Calculated properties

the reaction Al(Me-amd)* → Al* + Me-amd* on Ru(0001), Me-amd: N,N'-dimethylacetamidinate by rev-vdW-DF2 (remark: this method missed its lab check) -> ETS − EIS, with the adsorbed reactant as initial state 0.65 eV